Calculated properties

According to r2SCAN meta-GGA, ScIr2Ga (Fm-3m) (+2% biaxial strain in the (110) plane, other dimensions held) (remark: without LO-TO splitting) has a highest zone-center phonon frequency of 277 cm⁻¹.
According to GGA-PBEsol, MgY2Al7 (P-4m2) (remark: without LO-TO splitting) has a highest zone-center phonon frequency of 419 cm⁻¹.
At the HSE06 hybrid DFT level, Mo₂N (R-3m, rhombohedral) (at 2 GPa) (remark: without LO-TO splitting) shows a highest zone-center phonon frequency of 671 cm⁻¹.
According to r2SCAN meta-GGA, GaIr₃La₂ (R-3m, rhombohedral) has a density of 13.36 g/cm³, a mean distance to the nearest neighbour of 2.745 Å, a lattice constant a of 5.708 Å, a lattice constant c of 12.22 Å and a mean distance from the La site to its 16 nearest neighbours of 3.246 Å.
According to HSE06 hybrid DFT, ZnNaCsS₂ (I-4m2, tetragonal) has a bulk modulus of 26 GPa.
According to GGA-PBEsol, LiCsSe (P-6m2, hexagonal) (on the lattice of CsLiS) has a calculated band gap of 2.24 eV.
According to r2SCAN meta-GGA, HgK₂Se₂ (I4/mmm, tetragonal) has a lowest optical phonon at the zone centre (negative if imaginary) of 10.71 cm⁻¹.
According to GGA-PBEsol, AuNi₄Sc (F-43m, cubic) has a density of states within about 0.2 eV of the Fermi level of 1.062 states/eV per atom.